Q: What does DFT (r2SCAN) give for Cu6AgSn (P-6m2)?
A: The Sn 5p orbital occupancy per atom is 3.4 and the centroid of the occupied Sn 5p PDOS (EF = 0) is -4.22 eV.